First-principles data

## ScWN3 (space group Ama2), on the lattice of YWN3
evGW0@PBEsol results
calculated VBM–CBM gap: 2.1 eV

## Ir2PtAl4 (space group R-3m)
PBEsol results
calculated VBM–CBM gap: 0.0 eV